optB88-vdW//rev-vdW-DF2 run on cyclo[CH2CH2CH2CH2CHCH]* → cyclo[CH2CH2CH2CHCHCH]* + H* on Co(0001) (remark: not checked against measurements) finished: ΔE_rxn (species adsorbed separately) = -0.29 eV
r²SCAN ΔSCF on r²SCAN+rVV10 geometries run on pristine tungsten (110) substrate, C atom (bonded to H and 2 C, and to 2 W of the surface; C-C 1.44 to 1.45 Å, C-surface W 2.56 to 2.57 Å) of intact adsorbed PhSH, coverage 0.88 per nm² (remark: its lab check passed, but had no case like this; at best metastable, as a reacted form is lower) finished: C 1s binding energy (referenced to the Fermi level, calibrated to one measured line) = 284.43 eV
RPBE//rev-vdW-DF2 run on Al(acac)Cl* dissociation to AlCl* and acac* on Al/Ir-terminated IrAl(110), acac: acetylacetonate (remark: DFT didn't follow the whole path) finished: intrinsic activation energy of the surface step, from the adsorbed reactant = 1.27 eV
ωB97M-V//r²SCAN+rVV10 run on a-Al2O3 with an areal fluorine density of 7.2×10¹⁴ cm⁻², reaction AlBr* + F* + HBr(g) → AlBr2* + HF(g) at a top Al atom (originally bonded to 2 O and 2 F), 1.11 nm² cell (remark: not checked against measurements; a state may be metastable; one patch of a glass that a learned potential made; the surface is metastable, as it has a lower form) finished: ΔE of ligand uptake = 0.35 eV
r²SCAN-D4//ωB97X-D3(BJ) run on dissociative electron attachment to gas-phase HOI yielding OH⁻ + I (remark: not checked against measurements) finished: 0 K thermochemical limit for the reaction = 0.32 eV
r²SCAN + T-matrix run on diamond (carbon), substitutional Sb impurity, charge +1 (remark: not checked against measurements) finished: resonance frequency for phonon scattering = 6.6 THz
ωB97M-V//ωB97X-D3(BJ) run on the gas-phase dissociation CH2OH⁺ → HCHO + H⁺, parent molecule: hydroxymethyl radical (remark: not checked against measurements) finished: 0 K dissociation energy = 7.22 eV
HSE06 (partly with r²SCAN force constants) + T-matrix and Boltzmann transport run on β-trisilicon tetranitride, substitutional Mn impurity at the Si site, charge -2, 5 unpaired electrons, no free-carrier scattering, 1e20 defects/cm³ (remark: the same calculation in r2SCAN missed its lab check on dopants that give free carriers; the defect's scattering is probably a little low; leaves out scattering by the defect's spin or reorientation; this method makes the pure crystal's conductivity far too high) finished: mean inverse phonon lifetime at 2 THz from defect-induced force-constant changes alone = 1.2 ns⁻¹, mean inverse phonon lifetime at 3 THz from defect-induced force-constant changes alone = 17 ns⁻¹, mean inverse phonon lifetime at 4 THz from defect-induced force-constant changes alone = 33 ns⁻¹, mean inverse phonon lifetime at 6 THz from defect-induced force-constant changes alone = 250 ns⁻¹, mean inverse phonon lifetime at 8 THz from defect-induced force-constant changes alone = 190 ns⁻¹, mean inverse phonon lifetime at 12 THz from defect-induced force-constant changes alone = 140 ns⁻¹
DD-r²SCAN run on elemental silicon, substitutional Mn impurity, in its lowest form at each charge finished: isotropic elastic dipole in charge state +1 with the Fermi level at the VBM (positive for lattice expansion) = 3.0 eV
ωB97M-V//ωB97X-D3(BJ) run on the gas-phase silylation Ru(CH3)Cp(CO)2 + Si2H6 → Ru(SiH3)Cp(CO)2 + SiH3CH3 (remark: not checked against measurements) finished: enthalpy change from reactants to products at 298 K = -130.9 kJ mol⁻¹, Gibbs free energy change for the reaction at 100 °C and 1 bar = -129.3 kJ mol⁻¹, Gibbs free energy change for the reaction at 200 °C and 1 bar = -128.5 kJ mol⁻¹, Gibbs free energy change for the reaction at 300 °C and 1 bar = -127.7 kJ mol⁻¹, Gibbs free energy change for the reaction at 400 °C and 1 bar = -126.8 kJ mol⁻¹
r²SCAN+rVV10 run on bare C54-phase TiSi2(001), HfCl4 adsorbed on a full inhibitor layer of ethanol (bound by EtOH → C2H5O* + H*; 5.1 per nm²), less one molecule per cell,, 1.57 nm² cell (remark: the slab has a lower form) finished: d(Cl_ads–Ti_surf), shortest = 3.70 Å, vertical position of the precursor's Hf atom relative to the topmost non-hydrogen atom of the unperturbed layer, positive above = 1.5 Å, total Bader charge of the adsorbed molecule = -0.02 e
GGA-PBEsol run on gallium(III) phosphide, diffusion of interstitial Na, path: the lowest for long-range travel, charge +1 (remark: not checked against measurements) finished: Em = 1.05 eV